Q: What does OFR2 give for Ni substituting for Pt in Pt3In2 in P63/mmc (1 in 24)?
A: The electronic density of states near the Fermi level (within about 0.4 eV) is 0.243 states/eV per atom.

Q: What does optB88-vdW give for a neutral vacancy on the Sb sublattice (v_Sb) (3-fold site) in kagome potassium vanadium antimonide (supercell of 27 atoms)?
A: The electronic density of states near the Fermi level (within about 0.4 eV) is 0.476 states/eV per atom.

Q: What does BEEF-vdW give for a neutral vacancy on the O sublattice (V_O) (site 2 of 3) in SrIrCuO5 in C2/c, monoclinic (supercell of 32 atoms)?
A: The electronic density of states near the Fermi level (within about 0.4 eV) is 0.655 states/eV per atom, the near-E_F spin polarization is 1.43 %, the total spin magnetic moment of the cell is 3.666 μB and the largest atomic spin magnetic moment is 0.592 μB.

Task: estimate the r2SCAN+SOC result for Hg incorporated on the Ag sublattice (Hg_Ag) (site 4 of 6) in AuAg3In2 in P3m1, trigonal (substituted fraction x = 1/24).
Answer: electronic density of states near the Fermi level (within about 0.4 eV) 0.319 states/eV per atom

Task: estimate the PBEsol result for neutral N at an interstitial site (N_i) in HfRh2Ga in P4/mmm, tetragonal (supercell of 32 atoms).
Answer: electronic density of states near the Fermi level (within about 0.4 eV) 0.403 states/eV per atom

Task: estimate the r2SCAN result for PdNi7 in P4/mmm, tetragonal.
Answer: electronic density of states near the Fermi level (within about 0.4 eV) 1.193 states/eV per atom, near-E_F spin polarization -74.30 % and largest atomic spin magnetic moment 0.836 μB

Task: estimate the PBEsol result for Pb incorporated on the Si sublattice (Pb_Si) (3-fold site) in Sc2FeSi2 in C2/m, monoclinic (substituted fraction x = 1/12).
Answer: electronic density of states near the Fermi level (within about 0.4 eV) 0.702 states/eV per atom

Q: What does LDA give for Ag incorporated on the Cu sublattice (Ag_Cu) in ZrCuGeAs in P4/nmm, tetragonal (substituted fraction x = 1/8)?
A: The electronic density of states near the Fermi level (within about 0.4 eV) is 0.196 states/eV per atom.

Task: estimate the HSE06 result for Hf incorporated on the Sc sublattice (Hf_Sc) in ScRhAu2 in I4/mmm, tetragonal (substituted fraction x = 1/9).
Answer: electronic density of states near the Fermi level (within about 0.4 eV) 0.263 states/eV per atom

Task: estimate the r2SCAN result for RhCoNiAl in I-4m2, tetragonal.
Answer: electronic density of states near the Fermi level (within about 0.4 eV) 0.730 states/eV per atom, near-E_F spin polarization -58.30 % and largest atomic spin magnetic moment 1.840 μB

Task: estimate the r2SCAN+rVV10 result for TaNbCo3Al3 in P4mm, tetragonal.
Answer: electronic density of states near the Fermi level (within about 0.4 eV) 0.610 states/eV per atom, near-E_F spin polarization -8.78 % and largest atomic spin magnetic moment 1.397 μB

Task: estimate the r2SCAN+SOC result for Ga substituting for Zn in Zr4ZnInC2 in P-6m2 (1 in 4).
Answer: electronic density of states near the Fermi level (within about 0.4 eV) 0.488 states/eV per atom

Q: What does r2SCAN give for a neutral vacancy on the Ca sublattice (V_Ca) in Ca2Cu3Ge in P63/mmc, hexagonal (supercell of 36 atoms)?
A: The electronic density of states near the Fermi level (within about 0.4 eV) is 0.362 states/eV per atom.

Task: estimate the optB88-vdW result for a neutral Ge self-interstitial (Ge_i) in BaMg4Ge3 in P4/mmm, tetragonal (supercell of 32 atoms).
Answer: electronic density of states near the Fermi level (within about 0.4 eV) 0.225 states/eV per atom

Task: estimate the HSE06 result for Sr2AgGe2 in C2/m, monoclinic.
Answer: electronic density of states near the Fermi level (within about 0.4 eV) 0.310 states/eV per atom

Task: estimate the optB88-vdW result for C incorporated on the N sublattice (C_N) (next to 1 Hf and 5 Zr) in HfZr3N4 in C2/m, monoclinic (x_C = 6.25%).
Answer: electronic density of states near the Fermi level (within about 0.4 eV) 0.324 states/eV per atom

Task: estimate the HSE06 result for a neutral Si vacancy in Ba2Au3Si in Pmm2 (24-atom cell).
Answer: electronic density of states near the Fermi level (within about 0.4 eV) 0.422 states/eV per atom

Q: What does LDA give for A15 V3Ir in Pm-3n, cubic?
A: The electronic density of states near the Fermi level (within about 0.4 eV) is 0.859 states/eV per atom.

Task: estimate the vdW-DF result for a neutral Ti-on-Ta antisite (Ti_Ta) in TiTaCo2Al4 in P4mm, tetragonal (supercell of 32 atoms).
Answer: electronic density of states near the Fermi level (within about 0.4 eV) 0.716 states/eV per atom

Q: What does PBEsol give for a neutral Zn vacancy in CaZr2Zn6 in P6/mmm (27-atom cell)?
A: The electronic density of states near the Fermi level (within about 0.4 eV) is 0.680 states/eV per atom.

Task: estimate the rev-vdW-DF2 result for Cd incorporated on the Cu sublattice (Cd_Cu) (site 1 of 2) in Ti2IrNiCu2Al2 in P-4m2, tetragonal (substituted fraction x = 1/8).
Answer: electronic density of states near the Fermi level (within about 0.4 eV) 0.550 states/eV per atom

Task: estimate the r2SCAN result for Se incorporated on the Cl sublattice (Se_Cl) in KCuFCl2 in I4/mcm, tetragonal (substituted fraction x = 1/12).
Answer: electronic density of states near the Fermi level (within about 0.4 eV) 0.369 states/eV per atom

Q: What does r2SCAN-L give for TiWSi in Pnma, orthorhombic?
A: The electronic density of states near the Fermi level (within about 0.4 eV) is 0.463 states/eV per atom.

Q: What does HSE06 give for Pb incorporated on the Al sublattice (Pb_Al) in cubic Laves phase lanthanum dialuminide (substituted fraction x = 1/32)?
A: The electronic density of states near the Fermi level (within about 0.4 eV) is 0.437 states/eV per atom.